First-principles data

HfSi5C6 (P3m1) was studied in GW (G0W0@PBE), where its calculated electronic band gap equals 1.65 eV.
Within AM05, SrCu2S2 (I4/mmm) is found to have a calculated electronic band gap of 0.89 eV.